Computed values

Within r²SCAN, HfIn [C2/m] is found to have a reflectivity (450 nm) of 54 %, a reflectivity (550 nm) of 55 %, a reflectivity (633 nm) of 55 % and a reflectivity (650 nm) of 55 %.

Within r2SCAN shifted to the HSE06 gap, Ca6Au2N3Cl [P-3m1] is found to have a long-wavelength refractive index of 2.83, an ε_inf of 8.01, an optical constant n at 589 nm of 3.53, a long-wavelength refractive-index anisotropy of 0.142, a 589 nm birefringence of 0.489 and a direct optical absorption onset E_onset at 1 μm⁻¹ of 1.62 eV.

Pd2CuAg3 [P-1] was studied in r²SCAN, where its electric field gradient Vzz at Cu equals -1.10 ×10²¹ V/m², its asymmetry parameter of the electric field gradient at Cu equals 0.80, its size of the Cu NMR quadrupolar coupling CQ equals 5.87 MHz and its maximum copper nuclear quadrupole resonance (NQR) frequency equals 3.23 MHz.

Within r2SCAN+rVV10, Li2In2Te3Se [C2] is found to have a shear modulus of 12.5 GPa, an elastic modulus (E) of 32.8 GPa, a Poisson's ratio ν of 0.32, a mass per unit volume of 4.75 g/cc, a K of 29.4 GPa and an elastic anisotropy index Aᵁ of 1.0.